Computed values

Within HISS, N on O's site next to a vacancy of In in bixbyite In2O3 (Ia-3) (on the In site with 6 O neighbours at a mean 2.19 Å, net spin 0 μB at charge +2 and 1 μB at charge +1) (remark: it has rearranged away from the named sites; one charge is never the lowest (negative U); the host also self-traps holes; such values missed their lab check) is found to have a spectral width of the emission at T = 0 K (h⁺ capture, initial q = +1) of 0.60 eV.

C on Zn's site in zinc-blende ZnS (F-43m) was studied in G0W0 from r2SCAN + r2SCAN relaxation energies (remark: a charge may not be stable; the host's gap may be too narrow; not converged with the cell's size; not checked against measurements), where its (-2/-1) defect level above the top of the valence band equals 3.55 eV.

Within DD-PBE0, diffusion of the B interstitial or interstitialcy along the Σ3 (111)[1-10] symmetric tilt grain boundary in diamond-cubic Si (q = 0) (remark: not checked against measurements; a filled level lies in the conduction band, so the defect's own charge may not be the cell's; its electronic state is unsure) is found to have an activation energy for migration along [1-10] of 0.64 eV, an activation energy for migration along [11-2] of 0.64 eV, an excess migration barrier over bulk for the easiest direction of 0.25 eV and a migration barrier in the easiest direction minus the bulk's, plus the segregation energy of -0.04 eV.

Within HISS, O interstitial near the m-HfO2(001)/a-SiO2 interface (d = 0.1 Å from interface 2 into a-SiO2, bonding: 2 Si (q = 0), 2 Si (q = -2)) (remark: one site in one model; a metastable level in HSE06; the defect moves or rebonds away from this site; its depth differs with its charge; the same calculation in HSE06 missed its lab check) is found to have a trap level E_t(0/-1) above E_V of monoclinic HfO2 of 2.71 eV.

one Ne atom on free-standing graphene with a single C vacancy (at the transition state for passing through) was studied in r2SCAN+rVV10 (remark: a lower path may be missing), where its distance along the surface normal from the sheet mid-plane equals 0.29 Å, its distance to the defect center projected onto the sheet plane equals 0.24 Å, its partial charge on Ne (Bader) equals -0.01 e, its shortest distance between the guest Ne and the C atoms of the sheet equals 1.79 Å, its mean outward in-plane relaxation of the nearest atoms around the opening, away from the guest equals 0.49 Å and its largest shift in position of a sheet atom equals 1.22 Å.

the reaction Rh(cod)(Cp)* → Rh(cyclo[CCHCHCHCH])(cod)* + H* on Rh(111) precovered with 7.6 O per nm² (1.57 nm² cell, cod: 1,5-cyclooctadiene) was studied in r2SCAN+rVV10//rev-vdW-DF2 (remark: the same calculation in rev-vdW-DF2 missed its lab check on clean surfaces' barriers; the layer rearranges into a higher form than its reference, and a lower one may exist; the layer has a lower arrangement that the search missed; the search may have missed a lower arrangement of the layer; the slab's lower magnetic state isn't used), where its forward activation barrier from the adsorbed reactant equals 0.56 eV.

free-standing 2H-MoSe2 monolayer with Ga at the Mo site was studied in r2SCAN+rVV10 with spin–orbit coupling (remark: such values missed their lab check), where its (0/+1) defect level above the top of the valence band equals -0.19 eV, its (0/+1) defect level below the bottom of the conduction band equals 1.65 eV, its charge-state transition energy E(+1/0) on the absolute vacuum scale equals -5.67 eV, its (-1/0) defect level above the top of the valence band equals 0.88 eV, its (-1/0) defect level below the bottom of the conduction band equals 0.59 eV and its charge-state transition energy E(0/-1) on the absolute vacuum scale equals -4.60 eV.

Within ωB97M-V/SMD//B3LYP-D4, the third transition state in the aqueous cleavage of the Si-O bond of Si(NH2)2(OH)-OSiH3 (a cluster model of silicon oxynitride) by H2F3⁻ (3 further explicit waters, etchant at 1 mol/L, associative path; at this point: Si-F forms) is found to have a bond order (Wiberg) of the Si–O linkage to the departing fragment of 0.66, a net atomic charge of the silicon centre from intrinsic atomic orbitals of 1.88 e, an IAO atomic charge on the departing O atom of -1.02 e and a Si-F Wiberg bond order (forming bond) of 0.09.

A surface Ta atom (bonded to 5 N and H; 0.7 Å below the adsorbate-free surface's top heavy atom) beside intact adsorbed Ta(NMe2)5 on TaN(100) (cubic, clean, distorted) (adsorbate coverage of 0.65 per nm²) was studied in RPBE ΔSCF on r2SCAN+rVV10 geometries (remark: its lab check passed, but had no case like this; the thin slab distorts; the surface is metastable, as it has a lower form; partly dissociated, with a bond stretched by over 18%; the slab is probably too thin, so it may be 0.4 eV off), where its Ta 4f7/2 core-level shift with respect to the substrate line equals -0.13 eV.

Within ωB97M-V/SMD//B3LYP-D4 with no outer waters, the aqueous conversion of [ZnBr2(H2O)2] (tetrahedral, singlet) to [ZnBr2(H2O)4] (octahedral, singlet) (balanced with H2O(l)) (remark: not checked against measurements) is found to have a ΔG° at 25 °C of 28.0 kJ/mol.

Within HSE06 on r2SCAN geometries, a Ga atom (bonded to 4 O; 3.98 Å from the defect) at an O vacancy (charge +2; the missing O was bonded to 1 In and 3 Zn; nearest metals Zn at 1.8 Å, Zn at 2.0 Å, Zn at 2.2 Å, In at 2.4 Å and Ga at 3.5 Å) in amorphous InGaZnO_x (In/Ga/Zn molar ratio 1/1/4) (remark: such values missed their lab check; a learned potential made the glass) is found to have a NQCC C_Q for Ga-71 of -12.6 MHz.

Within PBEsol on HSE06 geometries, the Y–Zn complex (Y_Al–Zn_Al) in wurtzite aluminum nitride (charge +1, spin 1, about C1 symmetry, nucleus: Al with 4 N at 1.85 to 1.88 Å, 1.87 Å from the atom with the most spin) (remark: the isotropic part lacks core polarization) is found to have an a_iso(²⁷Al) of -8.38 MHz and a b(²⁷Al) = (A_∥ − A_iso)/2 of 0.24 MHz.

Within r2SCAN ΔSCF on r2SCAN+rVV10 geometries, an N atom (in C8H25HfN4; bonded to 2 C and Hf; one of 3 alike) of reacted Hf(NMe2)4 (turned into C8H25HfN4 (with H from the slab, on O)) on hydroxylated wurtzite ZnO(10-10) with 3.0 on-top OH, 3.0 μ-OH and 3.0 H2O per square nanometre (adsorbate coverage of 0.75 per nm²) (remark: not checked against measurements; other products may be lower) is found to have a N 1s BE shift from N attached to 2 C and one Hf in TDMAHf vapor of -0.62 eV, a nitrogen 1s chemical shift (initial-state part, relative to nitrogen bonded to 2 C and Hf in TDMAH vapour) of 0.17 eV and a final-state relaxation part of the N 1s chemical shift relative to N bonded to 2 C and one Hf in an isolated Hf(NMe2)4 molecule of -0.79 eV.

An In atom (bonded to 5 O; 2.18 Å from the defect) at an O vacancy (charge +2; the missing O was bonded to 2 In and 2 Zn; nearest metals In at 2.2 Å, Zn at 2.5 Å, Zn at 2.5 Å, Zn at 2.9 Å and Zn at 3.2 Å) in amorphous InGaZnO_x (In/Ga/Zn molar ratio 5/1/6) was studied in LAK on r2SCAN geometries (remark: such values missed their lab check, which had only other elements; a learned potential made the glass; includes a lasting rearrangement of the glass), where its C_Q(¹¹⁵In) equals 225 MHz.

Within harmonic transition-state theory on RPBE//rev-vdW-DF2, C–F bond cleavage in chemisorbed CF, leaving C and F adatoms on Pt(111) is found to have a base-10 logarithm of the forward reaction rate constant in s⁻¹ at 200 °C of -7.2, a base-10 logarithm of the forward reaction rate constant in s⁻¹ at 300 °C of -3.6, a base-10 logarithm of the forward reaction rate constant in s⁻¹ at 400 °C of -1.1 and a base-10 logarithm of the per-site reverse rate constant in s⁻¹ at 300 °C and unit coverages of 6.3.

Within ωB97M-V/SMD//B3LYP-D4, the wet-etch step in which water cleaves the Zr-O bond of ZrF3-OSi(OH)3 (cluster model of Zr silicate) (hydrolysis pathway, in pure water, 3 extra water molecules treated explicitly) (remark: this method missed its lab check; the change with temperature is unreliable; the metal has fewer neighbors than in many solids, so may react far more easily than its film; the metal may hold too few waters; ωB97M-V's barriers on metals are below measured ones; forms with a further bridge, which can be much lower, were left out) is found to have an activation free energy at 80 °C (largest rise from the reactants or any earlier minimum) of 53.7 kJ/mol, a log₁₀(k_TST/s⁻¹) per bond (pure H₂O, 80 °C) of 4.9, an activation free energy at 160 °C (largest rise from the reactants or any earlier minimum) of 54.9 kJ/mol and a log₁₀(k_TST/s⁻¹) per bond (pure H₂O, 160 °C) of 6.3.

P_1 on Hf(0001) was studied in GGA-PBEsol (remark: the same calculation in r2SCAN+rVV10 missed its lab check on barriers), where its hopping barrier along the easiest diffusion direction equals 0.108 eV.

A Mn substitutional on B in c-boron nitride (charge 0, spin 2, about D2d symmetry, nucleus: Mn with 4 N at 1.81 to 1.82 Å, part of the defect and with the most spin) was studied in r2SCAN on HSE06 geometries (remark: not checked against measurements; the ground state is unsure), where its nuclear quadrupole coupling constant of ⁵⁵Mn equals 17.5 MHz.

The Mn–N complex (Mn_Ga–N_i) in alpha-gallium nitride (charge +1, spin 2, about Cs symmetry, nucleus: Ga with 4 N at 1.90 to 2.01 Å, 3.44 Å from the atom with the most spin, mean of 2 alike) was studied in DD-PBE0 on HSE06 geometries (remark: a state with opposed spins is lower; not HSE06's ground state; the isotropic part lacks core polarization), where its gallium-69 contact hyperfine constant equals 16.4 MHz and its axial hyperfine coupling constant b of ⁶⁹Ga (with A∥ = a + 2b) equals 5.32 MHz.

Within collision-limit rate theory on CCSD(T)//ωB97X-D3(BJ), the protolysis reaction HfF4(g) + (CH3)3CNH2(g) → Hf((CH3)3CNH)F3(g) + HF(g) (remark: the same calculation in ωB97M-V missed its lab check on rates; no saddle was found, and the real rate may be far lower) is found to have an upper-bound log₁₀[k_∞(100 °C)/(cm³ molec⁻¹ s⁻¹)] of -22.8, an upper-bound log₁₀[k_∞(200 °C)/(cm³ molec⁻¹ s⁻¹)] of -20.1, an upper-bound log₁₀[k_∞(300 °C)/(cm³ molec⁻¹ s⁻¹)] of -18.4 and an upper-bound log₁₀[k_∞(400 °C)/(cm³ molec⁻¹ s⁻¹)] of -17.2.

Within HSEsol, the Sc–Ta complex (Sc_Hf–Ta_Hf) in monoclinic hafnium oxide (most stable configuration of each charge state) (remark: not checked against measurements) is found to have a lowest eigenvalue of the elastic dipole tensor in charge state 0 (positive for lattice expansion) of -6.9 eV, an intermediate principal elastic dipole component, charge 0 (sign convention: positive = expansive) of -5.1 eV and an elastic dipole tensor, max. principal value (q = 0, > 0 for expansion) of -4.3 eV.

V_N at the coherent (111) twin boundary (twin plane on a cation layer) in hafnium nitride (HfN) (Fm-3m, No. 225) was studied in r²SCAN (remark: not checked against measurements; the reference site may not be converged), where its E_seg at the site nearest the fault plane, negative for binding equals 0.107 eV.

Within r2SCAN-D4/SMD//B3LYP-D4, the aqueous oxidation of the Ge-Ge bond of Ge(OGeH3)3-GeH3 (a cluster model of germanium under its native oxide) by peracetic acid (3 more waters included explicitly, 1 mol dm⁻³ etchant, oxidation proceeds stepwise) (remark: this method missed its lab check) is found to have a free energy of the pre-reaction complex with respect to the isolated reactants at 25 °C of 13.7 kJ/mol, a free energy ΔG of the reaction intermediate referenced to infinitely separated reactants (adduct, 25 °C) of 30.2 kJ/mol, a Gibbs free energy of TS2 (Ge–O bond formation, Ge–Ge and O–O bond cleavage, 2 H transfers) relative to the separated reactants at 25 °C of 55.9 kJ/mol and a relative Gibbs energy of the post-reaction complex (25 °C, separated reactants as zero) of -343.6 kJ/mol.

[Al(H2O)6]^3+ + C8H4O4^2- = [Al(C8H4O4)(H2O)4]^+ + 2 H2O (aqueous) (ligand, in any protonation state: phthalate) was studied in ωB97M-V/SMD//B3LYP-D4 with no outer waters (remark: this method missed its lab check; the method's mean absolute error on like measurements is 9.3 log units), where its log10 of the stability constant at 25 °C equals 21.4 and its standard Gibbs free energy of reaction at 25 °C equals -121.9 kJ/mol.